{"compound": "bare rutile SnO2(110)", "system": "ordered monolayer of the phosphonic acid C12H11O3P (R-PO(OH)2 → RPO3H* + H*, R = biphenyl-4-yl, H* on a surface anion), 2.33 molecules per nm², 1 per cell", "method": "r²SCAN+rVV10 on rev-vdW-DF2 geometries", "remark": "this kind of calculation missed its lab check; sensitive to the slab's thickness; such changes were mostly too negative; protons moved, so the layer isn't quite the equation's product; may be far off, as the layer closes the slab's gap", "coating-induced work function change Δφ from the vacuum level shift under flat-band conditions [eV]": -0.67}
{"compound": "adsorbate-free Pt(111) surface", "system": "ordered monolayer of the carboxylic acid C3H6O2 (R-COOH → RCOO* + ½ H2, R = ethyl), grafting density 4.28 molecules/nm², 2 per simulation cell", "method": "optB88-vdW on rev-vdW-DF2 geometries", "remark": "this kind of calculation missed its lab check; such changes were mostly too negative; noisy by about 0.05 eV", "work function change upon coating [eV]": -1.96}
{"compound": "pristine RuAl(110)", "system": "ordered monolayer of the alkyne C20H38 (R-C≡CH → RCC* + ½ H2, R = octadecyl), grafting density 5.32 molecules/nm², 2 per simulation cell", "method": "BEEF-vdW on rev-vdW-DF2 geometries", "remark": "this kind of calculation missed its lab check; r2SCAN+rVV10's magnetism here may be an artefact; such changes were mostly too negative", "work function change upon coating [eV]": -1.12}
{"compound": "H-capped Ge(111) (every first-layer Ge bearing a single H)", "system": "ordered monolayer of the alkyne C8H6 (Ge-H* + R-C≡CH → Ge-CH=CHR*, R = phenyl), grafting density 3.61 molecules/nm², 2 per simulation cell", "method": "rev-vdW-DF2", "remark": "this kind of calculation missed its lab check; such changes were mostly too negative", "coating-induced work function change Δφ from the vacuum level shift under flat-band conditions [eV]": -0.82}
{"compound": "pristine NiAl(110)", "system": "ordered monolayer of the phosphonic acid C6H2F5O3P (R-PO(OH)2 → RPO3H* + ½ H2, R = pentafluorophenyl), grafting density 2.89 molecules/nm², 1 per simulation cell", "method": "BEEF-vdW on rev-vdW-DF2 geometries", "remark": "this kind of calculation missed its lab check; such changes were mostly too negative", "work function change upon coating [eV]": -0.33}
{"compound": "pristine MgO(100)", "system": "ordered monolayer of the carboxylic acid C9H18O2 (R-COOH → RCOO* + H*, R = octyl, H* on a surface anion), grafting density 4.55 molecules/nm², 2 per simulation cell", "method": "BEEF-vdW on rev-vdW-DF2 geometries", "remark": "this kind of calculation missed its lab check; such changes were mostly too negative", "coating-induced work function change Δφ from the vacuum level shift under flat-band conditions [eV]": 1.12}
{"compound": "adsorbate-free Rh(111) surface", "system": "ordered monolayer of the phosphonic acid C6H2F5O3P (R-PO(OH)2 → RPO3H* + ½ H2, R = pentafluorophenyl), grafting density 3.22 molecules/nm², 2 per simulation cell", "method": "optB88-vdW on rev-vdW-DF2 geometries", "remark": "this kind of calculation missed its lab check; such changes were mostly too negative; noisy by about 0.05 eV", "work function change upon coating [eV]": -0.40}
{"compound": "bare rutile TiO2(110)", "system": "ordered monolayer of the thiol C11H22S (R-SH → RS* + H*, R = undec-10-enyl, H* on a surface anion), grafting density 5.23 molecules/nm², 2 per simulation cell", "method": "rev-vdW-DF2", "remark": "this kind of calculation missed its lab check; sensitive to the slab's thickness; such changes were mostly too negative; not every molecule is bonded to the surface; protons moved, so the layer isn't quite the equation's product", "coating-induced work function change Δφ from the vacuum level shift under flat-band conditions [eV]": -0.59}
{"compound": "adsorbate-free Re(0001) surface", "system": "ordered monolayer of the amine C6H7N (R-NH2 → RNH2*, R = phenyl), grafting density 4.36 molecules/nm², 2 per simulation cell", "method": "rev-vdW-DF2", "remark": "this kind of calculation missed its lab check; such changes were mostly too negative; not every molecule is bonded to the surface", "work function change upon coating [eV]": -1.79}
{"compound": "pristine TiN(100)", "system": "ordered monolayer of the carboxylic acid C12H22O2 (R-COOH → RCOO* + ½ H2, R = undec-10-enyl), grafting density 4.48 molecules/nm², 2 per simulation cell", "method": "optB88-vdW on rev-vdW-DF2 geometries", "remark": "this kind of calculation missed its lab check; such changes were mostly too negative; noisy by about 0.05 eV", "work function change upon coating [eV]": 0.48}
{"compound": "pristine AlN(10-10)", "system": "ordered monolayer of the amine C6H7N (R-NH2 → RNH2*, R = phenyl), grafting density 2.59 molecules/nm², 2 per simulation cell", "method": "BEEF-vdW on rev-vdW-DF2 geometries", "remark": "this kind of calculation missed its lab check; such changes were mostly too negative; protons moved, so the layer isn't quite the equation's product", "coating-induced work function change Δφ from the vacuum level shift under flat-band conditions [eV]": -0.75}
{"compound": "bare GaN(10-10)", "system": "ordered monolayer of the carboxylic acid C12H24O3 (R-COOH → RCOO* + H*, R = 11-hydroxyundecyl, H* on a surface anion), 3.04 molecules per nm², 1 per cell", "method": "BEEF-vdW on rev-vdW-DF2 geometries", "remark": "this kind of calculation missed its lab check; such changes were mostly too negative", "coating-induced work function change Δφ from the vacuum level shift under flat-band conditions [eV]": -0.97}